Computed values

Ra2BaWO6 (space group Fm-3m), (210) surface / r2SCAN (remark: perhaps lowered by a distortion) / surface energy: 0.65 J/m2